With r2SCAN+rVV10, we obtain for a neutral Rh-on-Co antisite defect (next to 6 Co, 4 Pt and 2 Rh) in RhCo$_5$Pt$_2$ (I4/mmm) (pure-element reservoirs, 32-atom supercell) (remark: doubtful: it includes the strain energy of another functional's geometry) a ΔE$_f$ of 0.25 eV.
Calculations on the neutral N vacancy (site 1 of 5) in Ti$_2$W$_4$CN$_5$ (P3m1) (pure-element reservoirs, 48-atom supercell) with r2SCAN+SOC (remark: doubtful: it includes the strain energy of another functional's geometry) yield a ΔE$_f$ of 0.24 eV.
With DFT-HSE06, we obtain for a neutral B interstitial in Hf2CoAl3 (P63/mmc) (36-atom cell, from the pure elements) (remark: doubtful: it includes the strain energy of another functional's geometry) a ΔE$_f$ of 1.59 eV.
With mBEEF, we obtain for a neutral gold monovacancy (VAu) in AuZr<sub>4</sub>N<sub>3</sub> (P6<sub>3</sub>/mmc, No. 194) (relative to the pure elements, supercell of 48 atoms) (remark: doubtful: it includes the strain energy of another functional's geometry) a ΔE$_f$ of 1.96 eV.
With PET-MAD-S 1.6 (machine-learned potential), we obtain for the neutral Zr vacancy in Sc$_2$ZrCoCu$_2$Al$_3$ (Amm2) (pure-element reservoirs, 36-atom supercell) a ΔE$_f$ of 3.97 eV.
Calculations on a neutral Nb-on-Au antisite defect in Ta$_3$Nb$_2$Au (P4/mmm) (pure-element reservoirs, 24-atom supercell) with TPSS (remark: doubtful: it includes the strain energy of another functional's geometry) yield a ΔE$_f$ of -0.08 eV.
Calculations on a neutral Si-on-Ir antisite defect in ThIrSi$_3$ (I4mm) (-2% biaxial epitaxial strain on (001) (ordered-phase indexing), 25-atom simulation cell, elemental phases as reference) with DFT-r2SCAN (remark: doubtful: it includes the strain energy of another functional's geometry) yield a ΔE$_f$ of 4.54 eV.
Calculations on a neutral Ti-on-Hf antisite defect (next to 3 S and 3 Se) in Hf$_2$Ti$_2$SSe$_7$ (P3m1) (pure-element reservoirs, 36-atom supercell) with optB88-vdW (remark: doubtful: it includes the strain energy of another functional's geometry) yield a ΔE$_f$ of 0.74 eV.